Computed values

At the r2SCAN+rVV10 level, a substrate-free HfO2 film with a thickness of 6 cation layers, cut parallel to the (111) plane of the polar Pca21 crystal (polar axis c, with 1 × (OH⁻ added on the positive face and H⁺ added on the negative face), doped with 2 Y for Hf and 1 O vacancy per 45 Å² cell, dopants in the middle layers) (remark: not checked against measurements) shows a dopant solution energy (bixbyite Y2O3 consumed, monoclinic HfO2 formed) of 0.386 eV per Y.